DFT results

Hf3ZrC2N2 (C2/m)
functional: PBE
atomic volume: 12 Å³/atom

Ca5Cl2Br8 (P4/n), on the lattice of Sr5Cl2Br8
functional: HSE06@PBE
calculated band gap: 5.4 eV

IrCu2Sn (No. 160), external pressure of 2.5 GPa
functional: r2SCAN
atomic volume: 14 Å³/atom

NaLiNb2O6 (No. 146), external pressure of 6 GPa
functional: PBEsol
lowest zone-center optical phonon frequency (negative if imaginary): 133.4 cm-1
average electronic part of the relative permittivity: 5.506
polarization-averaged long-wavelength refractive index: 2.347
birefringence (n_e − n_o): -0.035

Sc4In3N7 (No. 166), under biaxial strain of +2% in the (0001) plane
functional: PBEsol
calculated band gap: 1.1 eV

Ruddlesden-Popper Sr2ZrO4, under biaxial strain of -4.5% in the (001) plane
functional: r2SCAN
unit cell dimension a: 3.937 Å
cell length c: 13.16 Å
volumetric mass density: 5.378 g/cm³
average nearest-neighbor distance: 2.159 Å
minimum first-shell coordination distance d_min of Zr: 1.969 Å
longest center-to-vertex distance in the Zr coordination polyhedron: 2.162 Å

TaNb4VN6 (No. 174)
functional: LAK
D(E) averaged from about 0.4 eV below to about 0.4 eV above E_F: 0.180 states/eV per atom

Au2Cl3 (No. 167)
functional: LDA
D(E) averaged from about 0.2 eV below to about 0.2 eV above E_F: 0.858 states/eV per atom

SnSrTi2O6 (No. 99)
functional: r2SCAN
enthalpy of formation: -2.9 eV/atom

AlInGa2O6 (No. 146)
functional: MACE-MPA-0 (machine-learned potential)
remark: without LO-TO splitting
ω_max(Γ): 644 cm-1

BiO2 (P42/mnm), started as rutile
functional: r2SCAN
D(E) averaged from about 0.4 eV below to about 0.4 eV above E_F: 0.345 states/eV per atom
energy relative to the fluorite phase: -88.67 meV per atom

In6As5Sb (P3m1), -3% biaxial strain in the (11-20) plane
functional: LDA
E_strained − E_unstrained: 17.25 meV per atom
average in-plane normal stress (+ tensile, − compressive): -3.304 GPa

NbZrS2Te2, sheet, +1.2% biaxial strain in its plane
functional: PBEsol
work function Φ: 4.8 eV

Ta2AsP (No. 25)
functional: r2SCAN
remark: doubtful: it includes the strain energy of another functional's geometry
total energy minus that of the P-6m2 configuration in which 25% of pairs are unlike: 6.726 meV per atom

HfGa4 (No. 229)
functional: PBE
D(E) averaged from about 0.4 eV below to about 0.4 eV above E_F: 0.969 states/eV per atom
maximum zone-centre phonon frequency ω_max of the modelled cell: 231.3 cm-1

MnFeCo3Pd3 (Pmmm)
functional: PET-OMat-S (machine-learned potential)
remark: without LO-TO splitting
ω_max(Γ): 246 cm-1

HfZrSe4 (No. 12)
functional: vdW-DF-cx
remark: without LO-TO splitting
ω_max(Γ): 237 cm-1

Ru2NiAl3 (No. 65), under biaxial strain of -0.75% in the (001) plane
functional: PBEsol
longest center-to-vertex distance in the Ru coordination polyhedron: 3.036 Å
ε_zz (z normal to the (001) plane): 0.561 %

hexagonal close-packed palladium, +2% equibiaxial strain in (10-10), other strain components zero
functional: GFN1-xTB (tight binding)
remark: without LO-TO splitting
ω_max(Γ): 161 cm-1

Mg3CdO4 (No. 221), under biaxial strain of -1% in the (001) plane
functional: PBE+D3(BJ)
calculated smallest direct gap: 3.223 eV

PbSiGe2 (No. 160)
functional: PBE
enthalpy of formation: 0.2 eV/atom

t-zirconium dioxide
functional: LDA
CBM effective mass: 0.78 m0

Nb2Ge3C5 (No. 160)
functional: revPBE
atomic volume: 14 Å³/atom

Cd4HgSe5 (P3m1), P3m1 order with 20% unlike pairs
functional: LDA
enthalpy of formation: -0.5 eV/atom